We ran scalar-relativistic PBE0 on a pair of neutral Sc and Rh atoms in vacuum (unrestricted formalism, lowest electronic state obtained) (remark: unlike r2SCAN's) and found that its net number of unpaired spins (0.45 Å apart) is 2 and its net number of unpaired spins (0.5 Å apart) is 2.

We ran scalar-relativistic r²SCAN on an isolated pair of neutral Si and Ir atoms (lowest electronic state found, spin-unrestricted) and found that its net number of unpaired spins (1.2 Å apart) is 1, its net number of unpaired spins (1.3 Å apart) is 1, its net number of unpaired spins (1.4 Å apart) is 1, its net number of unpaired spins (1.5 Å apart) is 1, its net number of unpaired spins (1.6 Å apart) is 1 and its net number of unpaired spins (1.8 Å apart) is 1.